Simulation summary

Q: What does rev-vdW-DF2 give for one molybdenum atom incorporated in delta-phase Ni₂Si at the nickel lattice site 3.8 Å below the (100) surface terminated by nickel (shortest axis b, longest axis c)?
A: The Δz of Mo from the topmost clean-surface atoms (positive outward) is -3.42 angstrom, the off-centre displacement of the molybdenum atom is 0.37 angstrom, the distance between Mo and the closest Si atom is 2.41 angstrom, the distance between Mo and the closest Ni atom is 2.60 angstrom, the Bader charge on Mo is 0.26 e and the largest host-lattice atomic displacement u_max is 0.43 angstrom.

Task: estimate the HSE06 on r²SCAN geometries result for an O atom (bonded to 2 In and 2 Ga; 3.11 Å from the defect) at an O vacancy (charge 0; the missing O was bonded to 3 Ga; nearest metals Ga at 1.6 Å, Ga at 1.6 Å, Ga at 2.4 Å, Ga at 3.2 Å and Zn at 3.4 Å) in a-InGaZnO (In:Ga:Zn = 1:2:1) (remark: such values missed their lab check; a learned potential made the glass).
Answer: ¹⁷O quadrupole coupling C_Q (eQV_zz/h) -3.43 MHz

Task: estimate the HSE06 on r²SCAN geometries result for an H atom (of a hydroxyl; nearest O at 0.974 and 2.06 Å; its O has Zn at 1.95 Å (which has 3 O), In at 2.13 Å (4 O)) at an O vacancy holding two H (charge +2; as one H on metal and a hydroxyl; the missing O was bonded to 2 In and 1 Ga; nearest metals Ga at 1.7 Å, In at 2.0 Å, In at 2.3 Å, In at 3.6 Å and Zn at 4.6 Å) in reduced-density amorphous InGaZnO₄ (ρ = 4.75 g cm⁻³) (remark: such values missed their lab check, which had only other elements; a learned potential made the glass).
Answer: quadrupolar coupling C_Q(²H) 0.271 MHz and asymmetry ηQ of the quadrupole coupling tensor 0.07

Task: estimate the GGA-PBEsol result for the band of the rock of SnH3 bonded to Ge (2 modes per cell) at the reacting site after the step SnH4(g) → SnH3* + H* (at the two atoms of one dimer (bare Ge and bare Ge)) on Si(001)-(2×1) surface terminated with hydrogen except at the reaction site (2.4 nm² supercell) (remark: not checked against measurements; the product may have lower forms; rough, from few k-points).
Answer: IR intensity per cell summed over both in-plane directions 4.3 km/mol

Q: What does PBEsol on HSE06 geometries give for the H interstitial in quartz (silica) [P3₂21, no. 154] (charge 0, spin 1/2, about C2 symmetry, nucleus: O with 2 Si at 1.61 Å, 2.31 Å from the atom with the most spin, mean of 2 alike) (remark: this charge is never the stable one)?
A: The ¹⁷O A_iso is -32.3 MHz, the anisotropic part b of the ¹⁷O hyperfine interaction (A∥ = a_iso + 2b) is -4.73 MHz, the ¹⁷O quadrupole coupling constant is -5.23 MHz and the Voronoi spin population of the atom is 0.029 electrons.

Task: estimate the HSE result for Sb replacing Al in alpha-alumina [R-3c, no. 167] (minimum-energy configuration at every charge state) (remark: not checked against measurements).
Answer: ΔE_form at ε_vol = -1.5% (hydrostatic), q = +2, EF at VBM 232 meV, ΔE_form at ε_vol = +1.5% (hydrostatic), q = +2, EF at VBM -223 meV, strain-induced shift in formation energy under -2% in-plane biaxial strain on (001), q = +2, EF = E_VBM 608 meV, strain-induced shift in formation energy under +2% in-plane biaxial strain on (001), q = +2, EF = E_VBM -145 meV, ΔE^f (q = +2, EF = Ev, σ ∥ [100], ε = -1%) 107 meV and ΔE^f (q = +2, EF = Ev, σ ∥ [100], ε = +1%) -26 meV

Task: estimate the PBEsol + Boltzmann transport with a constant mean free path result for CdMo₆Se₈ [R-3, no. 148] (at the r2SCAN equilibrium geometry) (remark: the same calculation in r2SCAN missed its lab check).
Answer: ordinary Hall effect (OHE) coefficient in a weak a-axis magnetic field at 295 K (negative for electrons) 6.44 ×10⁻¹⁰ m³/C, weak-field ordinary Hall constant at 295 K for a c-axis field (positive if hole-like) 4.90 ×10⁻¹⁰ m³/C and ordinary RH at 295 K (low-field limit, directional average, negative if electron-like) 5.93 ×10⁻¹⁰ m³/C

Q: What does optB88-vdW//rev-vdW-DF2 give for the reaction Rh(acac)3(g) + 6 chd(g) → Rh(s) + 11/2 C6H6(g) + 6 CH3C(CH2)OH(g) (acac: acetylacetonate, chd: 1,3-cyclohexadiene) (remark: this method missed its lab check, putting depositions too far uphill)?
A: The electronic energy of reaction is -0.75 eV, the thermodynamic driving force as ΔG of reaction at 200 °C, each gas at 1 bar is -4.49 eV, the thermodynamic driving force as ΔG of reaction at 300 °C, each gas at 1 bar is -5.21 eV and the thermodynamic driving force as ΔG of reaction at 400 °C, each gas at 1 bar is -5.94 eV.

Task: estimate the transition-state theory on optB88-vdW//r²SCAN+rVV10 result for HfCl4 adsorbed on a full inhibitor layer of aniline (bound by aniline + OH* → C6H6N* + H2O; 3.6 per nm²), less one molecule per cell, on wurtzite CoO(0001) with 5.7 bridging OH per nm² (a model of native cobalt oxide) (A = 1.40 nm², P = 10 Pa) (remark: not checked against measurements; this method nearly closes the oxide's gap; with estimated vibrations).
Answer: common logarithm of the fraction of sites occupied by the intact molecule at equilibrium at 250 °C, disregarding reactions 0.0

Task: estimate the GGA-PBEsol result for pseudomorphic Fe on V(110) (remark: the same calculation in r2SCAN+rVV10 missed its lab check on wetting).
Answer: formation energy per atom of monolayer 1 relative to the unstrained bulk metal (negative = wetting) -0.11 eV, formation energy per atom of monolayer 2 relative to the unstrained bulk metal 0.07 eV, formation energy per atom of monolayer 3 relative to the unstrained bulk metal 0.11 eV, areal energy cost of depositing the first monolayer from the bulk metal (negative if favorable) -0.27 J/m², binding energy per atom of the first monolayer relative to free atoms (positive = bound) 5.76 eV and E_buried − E_overlayer per film atom, for the first monolayer under the top substrate layer 0.00 eV

Task: estimate the scalar-relativistic LDA result for an isolated pair of neutral Br and Cs atoms (lowest electronic state found, relative to the separate atoms) (remark: not checked against measurements).
Answer: E_int at R = 2.2 Å -0.455 eV, E_int at R = 2.4 Å -2.753 eV and E_int at R = 2.6 Å -3.884 eV

Q: What does GGA-PBEsol give for Hf₀.₅Zr₀.₅O₂ (polar orthorhombic Pca2₁) doped with Sc on 6.25% of the cation sublattice and charge-balanced by vacancies on 1.56% of O sites (biaxially strained (-3%) (111) film, single Hf₁₅Zr₁₅Sc₂O₆₃ SQS, coherent polarization reversal through the tetragonal structure) (remark: not checked against measurements)?
A: The energy difference between the reversed and initial states at fixed dopant positions is 1.9 meV per formula unit and the spontaneous polarisation along c, taken as half the switched charge is 54.5 μC/cm².

Q: What does RPBE-D3//r²SCAN+rVV10 give for CO adsorbed on the clean, buckled-dimer Ge(100)-p(2×2) surface (associative (non-dissociative) adsorption at 0.78 nm⁻²) (remark: the same calculation in r2SCAN+rVV10 missed its lab check)?
A: The adsorption energy, defined as E(adsorbate/surface) − E(surface) − E(free adsorbate) is -0.53 eV.

Task: estimate the GGA-PBEsol result for P21/c-phase HfO₂ doped with tungsten (6.25% of cation sites), charge-balanced by cation vacancies (3.12% of cation sites) (0 GPa, Hf₂₉W₂O₆₄ quasirandom supercell, single configuration) (remark: not checked against measurements).
Answer: mean electronic dielectric constant 5.09

Task: estimate the r²SCAN result for an ordered alloy formed by replacing 1 out of every 8 N atoms with P in aluminum nitride (AlN) [P6₃mc, no. 186] (wurtzite, charge-neutral Al₈N₇P supercell, space group P3m1, uniaxial tension along [0001], other stress components relaxed).
Answer: transverse strain along [2-1-10] at 1% tensile strain -0.2 %, transverse strain along [2-1-10] at 2.5% tensile strain -0.5 %, transverse strain along [2-1-10] at 5% tensile strain -0.8 %, transverse strain along [2-1-10] at 7.5% tensile strain -1.1 %, transverse strain along [2-1-10] at 10% tensile strain -1.4 % and transverse strain along [2-1-10] at 11.2% tensile strain -1.5 %

Q: What does scalar-relativistic CCSD(T) give for an isolated pair of neutral Mn and In atoms (lowest electronic state found, relative to the separate atoms) (remark: not checked against measurements)?
A: The E_int at R = 0.7 Å is 597.9 eV, the E_int at R = 0.8 Å is 361.5 eV, the E_int at R = 0.9 Å is 231.6 eV, the E_int at R = 1 Å is 153.2 eV, the E_int at R = 1.1 Å is 102.2 eV and the E_int at R = 1.2 Å is 68.69 eV.

Task: estimate the LC-ωPBE-D3(BJ)/SMD//B3LYP-D4 result for Y-O bond breaking by HF(aq) in Y₂O₃ modeled as an Y(OH)F(H₂O)-OY(OH)₂(H₂O) cluster (3 additional explicit water molecules, 1 M etchant, alternative to the lowest pathway found, incoming group binds to the metal first) (remark: this method missed its lab check; the metal has fewer neighbors than in many solids, so may react far more easily than its film; the metal may hold too few waters; ωB97M-V's barriers on metals are below measured ones; forms with a further bridge, which can be much lower, were left out).
Answer: ΔG‡ at 25 °C (maximum rise in G from the reactants or any prior minimum) 51.5 kJ mol⁻¹

Task: estimate the r²SCAN+rVV10 result for the ligand transfer F* + SiCl3(CH3) → Cl* + SiFCl2(CH3), which hands Cl to a top Hf atom (originally bonded to 5 F and 3 O) on fluorinated (-111) facet of m-HfO₂ carrying 18.3 F per square nanometre (surface unit cell of 1.31 nm²) (remark: this method missed its lab check on barriers; the starting site has a lower form; the surface is metastable, as it has a lower form).
Answer: activation energy Ea, referenced to the adsorbed state 1.04 eV, ΔETS (relative to the separated reactants) 0.55 eV and reverse activation energy from the adsorbed products 0.82 eV

Task: estimate the r²SCAN+rVV10 result for tetragonal (P42/nmc) HfO2 with La on 6.25% of the cation sites and compensating vacancies on 1.56% of the O sites (clamped to the polar phase's (111) plane at -2% biaxial strain, in its own lowest orientation, one quasi-random Hf30La2O63 cell) (remark: not checked against measurements; the tetragonal cell is distorted, and is tetragonal only on average).
Answer: mean electronic dielectric constant 4.73

Task: estimate the RPBE//rev-vdW-DF2 result for the reaction AlBr* → Al* + Br* on Mo(111).
Answer: activation energy from the adsorbed reactant 0.06 eV and apparent activation energy relative to the gas-phase reactant -3.08 eV

Q: What does r²SCAN give for As replacing O in β-gallium oxide [C2/m, no. 12] (at the O site with 4 Ga neighbors (average distance 2.01 Å), spin moment 1 μB in the +4 charge state and 0 μB in the +3 charge state) (remark: it has rearranged away from the named sites; one charge is never the lowest (negative U); an unsure charge correction; one vibration describes it poorly; the host also self-traps holes; such barriers missed their lab check, and real ones can be far lower)?
A: The classical barrier to hole trapping by the defect in charge state +3, from configuration-coordinate curves is 0.07 eV and the activation barrier for capture of a hole at charge +3, Marcus model is 0.03 eV.

Task: estimate the RPBE result for indium phosphide (InP) [F-43m, no. 216] (stretched equally in all directions within (111), thickness unconstrained).
Answer: average biaxial true stress at 24% equibiaxial strain 8.99 GPa

Q: What does r²SCAN+rVV10 give for one H2 molecule in BPSG (Si₂₈B₆P₄O₇₅ model, Si:B:P = 14:3:2) (lowest-energy site in one cell, centered 2.75 Å from the nearest atom of the pristine glass, shortest contact H–O 2.51 Å) (remark: not checked against measurements; the glass is a bond-switching model)?
A: The solution energy (relative to the free gas, negative if bound) is -0.15 eV and the solution-energy zero-point correction ΔE_ZPE is 0.08 eV.

Q: What does ωB97M-V//ωB97X-D3(BJ) give for the gas-phase dissociation PH(SiH3)⁺ (rearranged) → PH + SiH3⁺ (remark: not checked against measurements)?
A: The ΔE_diss(0 K) is 3.22 eV.